Computed values

| Crystal | System | Functional | Remark | Result |
|---|---|---|---|---|
| C interstitial at the asymmetric Σ75 (3 -4 0)/(2 -11 10) grain boundary in bcc Mo (52.2°) | rank 57 among 140 sites, lowest MLIP energy first, solute density 0.67 nm⁻² | LAK + Landauer transport | the same calculation in r2SCAN missed its lab check on pure metals' clean boundaries | increase in resistance-area product over the clean boundary 0.032 fΩ m²; specific resistance (resistance × area) 1.03 fΩ m²; R̄ (incident from (3 -4 0) grain) 54.3 %; R̄ (incident from (2 -11 10) grain) 53.6 %; area-normalized Landauer conductance 0.5234 ×10¹⁵ S/m² |
| Σ5 (210)[001] symmetric tilt grain boundary of Cu3Au-type Al3Sc with substitutional Mo on Sc sites | number of solute atoms per unit GB area = 2.68 nm⁻² | PBEsol + Landauer transport | the same calculation in r2SCAN missed its lab check on pure metals' clean boundaries; may not be converged | increase in resistance-area product over the clean boundary 0.71 fΩ m²; specific resistance (resistance × area) 2.19 fΩ m²; average electron reflection coefficient 55.9 %; area-normalized Landauer conductance 0.2554 ×10¹⁵ S/m² |
| oxygen at a Σ5 coincidence-site-lattice symmetric tilt boundary in fcc Ir, (210) plane and [001] tilt axis | at interstitial sites, 6.05 atoms nm⁻² of solute | PBEsol + Landauer transport | the same calculation in r2SCAN missed its lab check on pure metals' clean boundaries; the solute changed the boundary's structure | increase in resistance-area product over the clean boundary 0.2 fΩ m²; specific resistance (resistance × area) 0.651 fΩ m²; average electron reflection coefficient 57.3 %; area-normalized Landauer conductance 0.8813 ×10¹⁵ S/m² |
| Ru at the Σ3(111)[1-10] coherent twin boundary in fcc Cu | on Cu sites, solute coverage 6.02 atoms/nm² | LAK + Landauer transport | the same calculation in r2SCAN missed its lab check on pure metals' clean boundaries; the solute hardly binds there; the solute's site lies off the boundary plane; may not be converged | increase in resistance-area product over the clean boundary 0.679 fΩ m²; specific resistance (resistance × area) 0.705 fΩ m²; average electron reflection coefficient 44.0 %; area-normalized Landauer conductance 0.6244 ×10¹⁵ S/m² |
| interstitial B solute at the symmetric Σ5 (210) grain boundary with tilt axis [001] in CsCl-structure NiAl | number of solute atoms per unit GB area = 2.73 nm⁻² | r²SCAN + Landauer transport | this method missed its lab check on pure metals' clean boundaries; may not be converged | increase in resistance-area product over the clean boundary 0.078 fΩ m²; specific resistance (resistance × area) 0.895 fΩ m²; average electron reflection coefficient 47.7 %; area-normalized Landauer conductance 0.5327 ×10¹⁵ S/m² |
| Co substituting for Al at the Σ3 (112)[1-10] symmetric tilt grain boundary in CsCl-type RuAl | 1.15 solute atoms per nm² | LDA + Landauer transport | the same calculation in r2SCAN missed its lab check on pure metals' clean boundaries; what a magnetic solute adds depends strongly on the functional; the functionals differ on the solute's moment; may not be converged; its magnetic state is unsure | increase in resistance-area product over the clean boundary 0.195 fΩ m²; specific resistance (resistance × area) 0.813 fΩ m²; average electron reflection coefficient 52.6 %; area-normalized Landauer conductance 0.6470 ×10¹⁵ S/m² |
| C solute at the fcc Rh Σ7 (321)[-111] STGB | at interstitial sites, 1.23 atoms nm⁻² of solute | PBEsol + Landauer transport | the same calculation in r2SCAN missed its lab check on pure metals' clean boundaries; may not be converged | increase in resistance-area product over the clean boundary -0.009 fΩ m²; specific resistance (resistance × area) 0.498 fΩ m²; average electron reflection coefficient 53.3 %; area-normalized Landauer conductance 1.071 ×10¹⁵ S/m² |
| N at the (10-13)[1-210] symmetric tilt grain boundary in hcp Ru | at interstitial sites, 1.5 atoms nm⁻² of solute | PBEsol + Landauer transport | the same calculation in r2SCAN missed its lab check on pure metals' clean boundaries; may not be converged | increase in resistance-area product over the clean boundary 0.040 fΩ m²; specific resistance (resistance × area) 0.361 fΩ m²; average electron reflection coefficient 38.7 %; area-normalized Landauer conductance 1.073 ×10¹⁵ S/m² |
| S substituting for Al at the (211) twin boundary in θ-CuAl2 | 1.36 solute atoms per nm² | r²SCAN + Landauer transport | this method missed its lab check on pure metals' clean boundaries; may include another fault beside the boundary; may not be converged | increase in resistance-area product over the clean boundary 0.151 fΩ m²; specific resistance (resistance × area) 1.06 fΩ m²; average electron reflection coefficient 50.3 %; area-normalized Landauer conductance 0.4728 ×10¹⁵ S/m² |
| Al substituting for Co at the Σ5 (310)[001] symmetric tilt grain boundary in fluorite CoSi2 | 1.12 solute atoms per nm² | PBEsol + Landauer transport | the same calculation in r2SCAN missed its lab check on pure metals' clean boundaries; a lower structure may exist; may not be converged | increase in resistance-area product over the clean boundary 0.15 fΩ m²; specific resistance (resistance × area) 2.37 fΩ m²; average electron reflection coefficient 65.7 %; area-normalized Landauer conductance 0.2770 ×10¹⁵ S/m² |
| (110) twin boundary in MnP-type NiSi with interstitial hydrogen | number of solute atoms per unit GB area = 1.47 nm⁻² | r²SCAN + Landauer transport | this method missed its lab check on pure metals' clean boundaries | increase in resistance-area product over the clean boundary 0.010 fΩ m²; specific resistance (resistance × area) 1.18 fΩ m²; average electron reflection coefficient 41.6 %; area-normalized Landauer conductance 0.3536 ×10¹⁵ S/m² |